Calculations on the (100) surface of Ca2Ir2In (space group P4/mbm) (6.9 Å film) with r²SCAN+SOC yield a theoretical band gap of 0.00 eV.
Calculations on Pt₄NiAu (space group P4/mmm) with PBEsol+DMFT yield a theoretical band gap of 0.00 eV.
With HSE06 hybrid DFT, we obtain for KInP (space group P-1) a theoretical band gap of 1.14 eV.
Calculations on KBaHgSb (space group F4̄3m) with DD-r²SCANH (remark: doubtful: the k-points may have missed a band edge, or a crossing of bands) yield a theoretical band gap of 1.50 eV.
Calculations on V₉Mo₂(110) surface (space group C2/m) (7.9 Å film) with HISS yield a theoretical band gap of 0.00 eV.
With PBEsol+DMFT, we obtain for SrFe₂P₂(101) surface (space group I4/mmm) (10.7 Å film) a theoretical band gap of 0.00 eV. Experimentally, bulk SrFe2P2 (I4/mmm) has a band gap of 0 eV (a metal, no gap).
With HSE06 hybrid DFT, we obtain for BaHfWN₄ (space group P2₁/m) a theoretical band gap of 3.05 eV.
With DFT-LDA, we obtain for a (001) slab of Mg₄In₅Ga (about 14 Å thick (on the ordered crystal's own axes), with Hg for the outermost In) a theoretical band gap of 0.00 eV.